According to hybrid DFT (HSE06), tetragonal CdAg2SiSe4 in I-42m (-1% uniaxial strain parallel to [001]) has a V/N of 26 Å3/atom. At the hybrid DFT (HSE06) level, AgCoP in F-43m (on the lattice of RhCoP) shows a net magnetic moment μ of 0.5 μ_B/atom. At the rVV10 level, monoclinic ZrHfS3Se in Pm (-1% uniaxial strain parallel to [001]) shows a V/N of 24 Å3/atom. According to DFT (PBEsol), rhombohedral ordered Cd0.25Zn0.75O in R3m (at a pressure of 3 GPa) has a softest optical mode frequency at q = 0 (negative if unstable) of 36.48 cm^-1. At the DFT (LDA) level, CaZnO2 in R-3m shows a heat of formation of -2.4 eV atom⁻¹. According to DFT (r2SCAN), rhombohedral MnCaF6 in R-3 (-3% uniaxial strain parallel to [0001]) has a V/N of 14 Å3/atom. At the LC-ωPBE level, cubic BiLi2Rb in Fm-3m shows a computed minimum direct energy gap of 4.899 eV. At the hybrid DFT (HSE06) level, Sn2Si2CGe3 in Amm2 (-3% uniaxial strain along [001]) (remark: doubtful: the k-mesh, or the interpolation on it, may be too coarse) shows a DOS near E_F (about ±0.2 eV) of 0.085 states/eV per atom.